Computed values

| Crystal | System | Functional | Result |
|---|---|---|---|
| gaseous MoOCl(NEt2)⁺ | doublet, cation of: chloro(diethylamido)oxomolybdenum | ωB97X-D3(BJ) | zero-point energy 3.943 eV |
| gaseous CrO2Cl(NH2) | name: amidochlorodioxochromium | ωB97X-D3(BJ) | zero-point energy 0.956 eV; lowest harmonic wavenumber 194 cm-1; highest harmonic wavenumber 3694 cm-1 |
| gaseous ZnMe(OSiMe3)⁺ | doublet, cation of: methyl(trimethylsiloxo)zinc | ωB97X-D3(BJ) | zero-point energy 4.056 eV |
| gaseous AsHEt | name: ethylhydridoarsenic | ωB97X-D3(BJ) | zero-point energy 1.975 eV |
| gaseous SiI(OMe)2⁺ | singlet, cation of: iododimethoxosilicon | ωB97X-D3(BJ) | zero-point energy 2.400 eV |
| gaseous CF3Br⁻ | doublet, anion of: bromotrifluoromethane | ωB97X-D3(BJ) | zero-point energy 0.317 eV; lowest harmonic wavenumber 75 cm-1; highest harmonic wavenumber 1109 cm-1 |
| gaseous CaMe⁺ | singlet, cation of: methylcalcium | ωB97X-D3(BJ) | zero-point energy 0.918 eV; lowest harmonic wavenumber 480 cm-1; highest harmonic wavenumber 3092 cm-1 |
| gaseous TeH(iPr)⁻ | doublet, in loosely held pieces, anion of: hydrido(isopropyl)tellurium | ωB97X-D3(BJ) | zero-point energy 2.576 eV |
| gaseous Ga(O)Me | name: methyloxogallium | ωB97X-D3(BJ) | zero-point energy 1.059 eV; lowest harmonic wavenumber 169 cm-1; highest harmonic wavenumber 3173 cm-1 |
| gaseous C2HF⁺ | doublet, cation of: fluoroacetylene | ωB97X-D3(BJ) | zero-point energy 0.555 eV; lowest harmonic wavenumber 410 cm-1; highest harmonic wavenumber 3333 cm-1 |
| gaseous ZrMe(OMe)⁻ | doublet, anion of: methoxo(methyl)zirconium | ωB97X-D3(BJ) | zero-point energy 1.988 eV |
| gaseous AlH(NHtBu)⁺ | singlet, cation of: (tert-butylamido)hydridoaluminium | ωB97X-D3(BJ) | zero-point energy 3.962 eV |
| gaseous InMe2(NH3) | name: amminedimethylindium | ωB97X-D3(BJ) | zero-point energy 2.917 eV |
| gaseous GaCpMe | name: (cyclopentadienyl)(methyl)gallium | ωB97X-D3(BJ) | zero-point energy 3.229 eV |
| gaseous Sn(OH)(Me-amd)⁺ | doublet, cation of: (N,N'-dimethylacetamidinato)(hydroxo)tin | ωB97X-D3(BJ) | zero-point energy 3.898 eV |
| gaseous Ir(hfac)(cod)⁻ | doublet, anion of: (1,5-cyclooctadiene)(hexafluoroacetylacetonato)iridium | ωB97X-D3(BJ) | zero-point energy 6.808 eV |
| gaseous BCl2(O2CH)⁻ | doublet, anion of: dichloro(formato)borane | ωB97X-D3(BJ) | zero-point energy 0.793 eV; lowest harmonic wavenumber 164 cm-1; highest harmonic wavenumber 2989 cm-1 |
| gaseous PtCp(OH) | name: (cyclopentadienyl)(hydroxo)platinum | ωB97X-D3(BJ) | zero-point energy 2.679 eV |
| gaseous CF3CHO⁻ | doublet, anion of: trifluoroacetaldehyde | ωB97X-D3(BJ) | zero-point energy 0.814 eV; lowest harmonic wavenumber 80 cm-1; highest harmonic wavenumber 2999 cm-1 |
| gaseous TiCl2(NEt2)⁺ | singlet, rearranged, cation of: dichloro(diethylamido)titanium | ωB97X-D3(BJ) | zero-point energy 3.885 eV |
| gaseous GeMe3(iPr) | name: isopropyltrimethylgermane | ωB97X-D3(BJ) | zero-point energy 5.562 eV |
| gaseous OsO2Cl⁻ | singlet, anion of: chlorodioxoosmium | ωB97X-D3(BJ) | zero-point energy 0.187 eV |
| gaseous c-C4F7 | name: heptafluorocyclobutyl radical | ωB97X-D3(BJ) | zero-point energy 1.171 eV |
| gaseous Sn(OH)(Me-amd) | name: (N,N'-dimethylacetamidinato)(hydroxo)tin | ωB97X-D3(BJ) | zero-point energy 3.933 eV |
| gaseous CoMe2⁺ | triplet, cation of: dimethylcobalt | ωB97X-D3(BJ) | zero-point energy 1.942 eV |
| gaseous RhCp2⁻ | triplet, anion of: bis(cyclopentadienyl)rhodium | ωB97X-D3(BJ) | zero-point energy 4.437 eV |
| gaseous CF2BrCF2Br⁺ | doublet, cation of: 1,2-dibromotetrafluoroethane | ωB97X-D3(BJ) | zero-point energy 0.676 eV; lowest harmonic wavenumber 62 cm-1; highest harmonic wavenumber 1352 cm-1 |
| gaseous POF3 | name: phosphoryl fluoride | ωB97X-D3(BJ) | zero-point energy 0.396 eV; lowest harmonic wavenumber 329 cm-1; highest harmonic wavenumber 1437 cm-1 |
| gaseous Ge(NCO)4⁺ | doublet, cation of: tetrakis(isocyanato)germane | ωB97X-D3(BJ) | zero-point energy 1.464 eV |
| gaseous Bi(NH2)2⁻ | singlet, anion of: diamidobismuth | ωB97X-D3(BJ) | zero-point energy 1.348 eV; lowest harmonic wavenumber 156 cm-1; highest harmonic wavenumber 3604 cm-1 |
| gaseous MoCp2H2⁺ | doublet, cation of: bis(cyclopentadienyl)dihydridomolybdenum | ωB97X-D3(BJ) | zero-point energy 5.133 eV |
| gaseous GeBrI3⁻ | doublet, anion of: bromotriiodogermane | ωB97X-D3(BJ) | zero-point energy 0.064 eV; lowest harmonic wavenumber 15 cm-1; highest harmonic wavenumber 267 cm-1 |